* TiWB₂ [Amm2, no. 38]: WC density of states within about 0.2 eV of the Fermi level 0.206 states/eV per atom, mean Fermi velocity 4.806 10⁵ m/s
* Hf₃Si₂, film with its surfaces parallel to the (101) planes, t ≈ 8 Å, outermost Hf atoms replaced with Ti: HSE06 hybrid DFT density of states within about 0.2 eV of the Fermi level 0.540 states/eV per atom
* (010)-oriented SnGeTe₃ surface [Ima2, no. 46], 12.6 Å thick film: GGA-PBEsol (remark: doubtful) density of states within about 0.2 eV of the Fermi level 0.335 states/eV per atom
* (010)-oriented NbRhNi surface [Amm2, no. 38], 3.6 Å thick film: r2SCAN+rVV10 density of states within about 0.2 eV of the Fermi level 0.806 states/eV per atom
* (101)-oriented Nb₂WSi₂ surface [P4/mbm, no. 127], 9.3 Å thick film: r2SCAN meta-GGA density of states within about 0.2 eV of the Fermi level 0.576 states/eV per atom
* BaLaPd2Ga2 [P-3m1], (11-20) surface, 6.8 Å film: HSE06 hybrid DFT density of states within about 0.2 eV of the Fermi level 0.514 states/eV per atom
* SrPdAs [P6₃/mmc, no. 194]: HISS density of states within about 0.2 eV of the Fermi level 0.261 states/eV per atom
* (110)-oriented half-Heusler HoPdBi surface, 4.7 Å thick film: GGA-PBEsol density of states within about 0.2 eV of the Fermi level 1.627 states/eV per atom, spin polarisation near the Fermi level -67.09 %, largest spin moment on one atom 3.554 μB
* (101)-oriented Pt₃Cu₄ surface [I4/mmm, no. 139], 8.2 Å thick film: r2SCAN meta-GGA density of states within about 0.2 eV of the Fermi level 0.669 states/eV per atom
* CaRh₂B₂ [Fddd, no. 70]: rMS-RPBEl density of states within about 0.2 eV of the Fermi level 0.183 states/eV per atom
* (001)-oriented Ag₈In₂Sn surface [C2/m, no. 12], 12.7 Å thick film: r2SCAN+D3(BJ) density of states within about 0.2 eV of the Fermi level 0.328 states/eV per atom
* Ti₃TaMn₂, film with its surfaces parallel to the (101) planes, roughly 11 angstroms thick, using the ordered phase's crystallographic axes, outermost manganese atoms replaced by copper: HSE06 hybrid DFT density of states within about 0.2 eV of the Fermi level 0.623 states/eV per atom
* (110)-oriented Ti₃Pd₂ surface [P4/mmm, no. 123], 6.0 Å thick film: HSE06 hybrid DFT density of states within about 0.2 eV of the Fermi level 0.502 states/eV per atom, spin polarisation near the Fermi level 8.05 %, largest spin moment on one atom 1.390 μB
* LaPtAuSi2, (100) film, about 11 Å thick (on the ordered crystal's own axes): HISS+SOC density of states within about 0.2 eV of the Fermi level 0.364 states/eV per atom
* AuBi, film with its surfaces parallel to the (001) planes, t ≈ 12 Å, outermost Au atoms replaced with Cu: HSE12s+SOC density of states within about 0.2 eV of the Fermi level 0.357 states/eV per atom
* (110)-oriented Ta₃W₂Ru surface [P4/mmm, no. 123], 6.8 Å thick film: GGA-PBEsol density of states within about 0.2 eV of the Fermi level 1.065 states/eV per atom
* (101̄1)-oriented Ta₆Zn₇ surface [R3̄m, no. 166], 8.5 Å thick film: HISS density of states within about 0.2 eV of the Fermi level 0.629 states/eV per atom
* GeSeTe [P3m1, no. 156], two-dimensional (2D) nanosheet, 4 layers thick: r2SCAN+rVV10 density of states within about 0.2 eV of the Fermi level 0.521 states/eV per atom
* LaSc₂Al₃, film with its surfaces parallel to the (110) planes, roughly 12 angstroms thick, using the ordered phase's crystallographic axes, outermost aluminum atoms replaced by zinc: GGA-PBEsol density of states within about 0.2 eV of the Fermi level 0.788 states/eV per atom
* HfCuSi₂, film with its surfaces parallel to the (100) planes, t ≈ 7 Å, outermost Cu atoms replaced with Ni: DFT-LDA density of states within about 0.2 eV of the Fermi level 0.526 states/eV per atom
* BaAgCuSb₂, film with its surfaces parallel to the (100) planes, roughly 7 angstroms thick, using the ordered phase's crystallographic axes, outermost copper atoms replaced by cobalt: GGA-PBEsol density of states within about 0.2 eV of the Fermi level 0.693 states/eV per atom, spin polarisation near the Fermi level 1.75 %, largest spin moment on one atom 0.387 μB
* (001)-oriented LiLaGe₂ surface [Pnma, no. 62], 21.5 Å thick film: mBEEF density of states within about 0.2 eV of the Fermi level 0.223 states/eV per atom
* (100)-oriented Ti₂C surface [Pnma, no. 62], 14.9 Å thick film: BEEF-vdW density of states within about 0.2 eV of the Fermi level 0.835 states/eV per atom
* Ti2Mo3Si4 [P21/c], (100) surface, 12.3 Å film: r2SCAN meta-GGA density of states within about 0.2 eV of the Fermi level 0.668 states/eV per atom
* (110)-oriented HfPd₂Ag surface [P4/mmm, no. 123], 4.8 Å thick film: HSE12s density of states within about 0.2 eV of the Fermi level 0.368 states/eV per atom
* (001)-oriented AgCu₃In surface [P1̄, no. 2], 18.2 Å thick film: HSEsol density of states within about 0.2 eV of the Fermi level 0.263 states/eV per atom
* (010)-oriented Ta₂NbP surface [Cmcm, no. 63], 4.8 Å thick film: r2SCAN+SOC density of states within about 0.2 eV of the Fermi level 1.025 states/eV per atom
* (110)-oriented NbPd₂ surface [I4/mmm, no. 139], 4.7 Å thick film: optB88-vdW density of states within about 0.2 eV of the Fermi level 0.967 states/eV per atom
* BaPt₃As [Cmcm, no. 63]: r2SCAN+SOC density of states within about 0.2 eV of the Fermi level 0.470 states/eV per atom
* V5Au [Cmmm], (100) surface, 6.5 Å film: WC density of states within about 0.2 eV of the Fermi level 1.429 states/eV per atom
* Zr2Co2Au [P4/mbm], (100) surface, 10.3 Å film: HSE06 hybrid DFT density of states within about 0.2 eV of the Fermi level 0.788 states/eV per atom
* (100)-oriented NdRu₂Ge₂ surface [I4/mmm, no. 139], 6.3 Å thick film: r2SCAN+rVV10 density of states within about 0.2 eV of the Fermi level 0.669 states/eV per atom